DFT results

formula  system  theory  remark  q (E_VBM ≤ EF ≤ E_CBM, In0.5Ga0.5As) [e]
As dangling bond (backed by one As, one Ga and one In) with added NH2 near the interface of Al2O3 on As-terminated In0.5Ga0.5As(001)  in the In0.5Ga0.5As, 0.9 Å away from interface 1 with Al2O3, top (001) face, arsenic termination  HSE06 hybrid DFT  one site in one model; shallow levels aren't counted; a lower structure may be missing; the passivant also bonds to other atoms; its depth differs with its charge  0.00